Computed values

Task: estimate the HSE06 on r2SCAN+rVV10 geometries result for ZrO$_2$ (polar orthorhombic, Pca2_1) co-doped with Al on 3.12% and Sc on 3.12% of cation sites, with charge-compensating vacancies on 1.56% of the O sublattice (0 GPa, one Zr$_{30}$AlScO$_{63}$ quasirandom supercell, spatially uniform +P to −P switching, cross-plane oxygen motion through Pbcm) (remark: not checked against measurements).
Answer: ΔE$_{sw}$ (switching barrier) 147.4 meV per formula unit